CuBa₂O₃ (001) in Immm, orthorhombic, 6.5 Å thick film
functional: DFT (PBE)
remark: doubtful
density of states within about 0.2 eV of the Fermi level: 0.117 states/eV per atom

PtPdSi2 in Pmn21, (100) surface, 8.8 Å film
functional: AM05
density of states within about 0.2 eV of the Fermi level: 0.378 states/eV per atom

VTiSi₄ (110) in F222, orthorhombic, 4.0 Å thick film
functional: WC
density of states within about 0.2 eV of the Fermi level: 0.668 states/eV per atom

fcc copper (110), 3.9 Å thick film
functional: PBE+D3
density of states within about 0.2 eV of the Fermi level: 0.332 states/eV per atom

CoIrGeSi (100) in P2₁, monoclinic, 9.2 Å thick film
functional: r2SCAN meta-GGA
density of states within about 0.2 eV of the Fermi level: 0.688 states/eV per atom

Al₅Mo (10-10) in P6₃22, hexagonal, 12.8 Å thick film
functional: DFT (PBE)
density of states within about 0.2 eV of the Fermi level: 0.354 states/eV per atom

In₃Ni₂ (0001) in P-3m1, trigonal, 10.7 Å thick film
functional: r2SCAN meta-GGA
density of states within about 0.2 eV of the Fermi level: 0.479 states/eV per atom

Co₂Ir (100) in Immm, orthorhombic, 5.1 Å thick film
functional: PW91
remark: doubtful
density of states within about 0.2 eV of the Fermi level: 2.371 states/eV per atom

L12 Au₃Pt (111), 9.3 Å thick film
functional: WC
remark: doubtful
density of states within about 0.2 eV of the Fermi level: 0.500 states/eV per atom

C49 HfSi2 in Cmcm
functional: vdW-DF
density of states within about 0.2 eV of the Fermi level: 0.221 states/eV per atom

WC-type niobium nitride (11-20) in P-6m2, hexagonal, 14.8 Å thick film
functional: DFT (PBEsol)
density of states within about 0.2 eV of the Fermi level: 0.358 states/eV per atom

IrNiSi₂ (100) in Pmn2₁, orthorhombic, 6.9 Å thick film
functional: vdW-DF-cx
density of states within about 0.2 eV of the Fermi level: 0.534 states/eV per atom

CoCuSi2 in Pmc21, (010) surface, 5.8 Å film
functional: DFT (PBE)
density of states within about 0.2 eV of the Fermi level: 0.647 states/eV per atom

NiPtSi₂ (100) in Pmn2₁, orthorhombic, 5.3 Å thick film
functional: RPBE
density of states within about 0.2 eV of the Fermi level: 0.465 states/eV per atom

MoWTa (010) in Fmm2, orthorhombic, 6.9 Å thick film
functional: DFT (PBE)
density of states within about 0.2 eV of the Fermi level: 0.972 states/eV per atom

NiFeB₂ (010) in P2₁/m, monoclinic, 4.5 Å thick film
functional: DFT (PBEsol)
remark: doubtful
density of states within about 0.2 eV of the Fermi level: 0.663 states/eV per atom

NbTa₂P₃ (010) in Amm2, orthorhombic, 4.9 Å thick film
functional: DFT (PBEsol)
remark: doubtful: the cell's symmetry or starting geometry may have kept it from a lower structure
density of states within about 0.2 eV of the Fermi level: 0.737 states/eV per atom

Cu₆Pt in C2/m, monoclinic
functional: r2SCAN meta-GGA
density of states within about 0.2 eV of the Fermi level: 0.305 states/eV per atom

CoTiSi (100) in Pnma, orthorhombic, 6.1 Å thick film
functional: DFT (PBE)
density of states within about 0.2 eV of the Fermi level: 0.935 states/eV per atom

NiCo₂Si₆ in I4/mmm, tetragonal
functional: DFT (PBEsol)
density of states within about 0.2 eV of the Fermi level: 0.240 states/eV per atom

Cu2Al3 in P-3m1, (10-10) surface, 7.2 Å film
functional: DFT (PBEsol)
density of states within about 0.2 eV of the Fermi level: 0.398 states/eV per atom

NiPdSi₂ in Pmc2₁, orthorhombic
functional: DFT (PBE)
density of states within about 0.2 eV of the Fermi level: 0.261 states/eV per atom

MoGeSi (100) in I4mm, tetragonal, 6.6 Å thick film
functional: DFT (PBE)
density of states within about 0.2 eV of the Fermi level: 0.773 states/eV per atom

MoSi2C3 in Imm2
functional: DFT (PBE)
density of states within about 0.2 eV of the Fermi level: 0.449 states/eV per atom

CoReP (010) in Pnma, orthorhombic, 3.8 Å thick film
functional: DFT (PBE)
density of states within about 0.2 eV of the Fermi level: 1.029 states/eV per atom

MoW₅ (010) in Cmmm, orthorhombic, 9.0 Å thick film
functional: r2SCAN+SOC
density of states within about 0.2 eV of the Fermi level: 0.633 states/eV per atom

PdPtGe₂ (100) in Pmn2₁, orthorhombic, 3.7 Å thick film
functional: r2SCAN meta-GGA
density of states within about 0.2 eV of the Fermi level: 0.366 states/eV per atom

CuRu₃ (11-20) in P-6m2, hexagonal, 5.4 Å thick film
functional: DFT (PBE)
density of states within about 0.2 eV of the Fermi level: 1.406 states/eV per atom

SnCdS₂ (110) in P4/mmm, tetragonal, 11.1 Å thick film
functional: DFT (PBEsol)
density of states within about 0.2 eV of the Fermi level: 0.156 states/eV per atom

hexagonal vanadium disilicide
functional: DFT (PBEsol)
density of states within about 0.2 eV of the Fermi level: 0.584 states/eV per atom

PbSi₃CGe₃ (010) in Cm, monoclinic, 11.5 Å thick film
functional: DFT (PBEsol)
density of states within about 0.2 eV of the Fermi level: 0.299 states/eV per atom

ZrTiCu2 in P4/mmm, (110) surface, 8.9 Å film
functional: DFT (PBE)
density of states within about 0.2 eV of the Fermi level: 1.171 states/eV per atom
spin polarisation near the Fermi level: 3.85 %
largest spin moment on one atom: 0.245 μB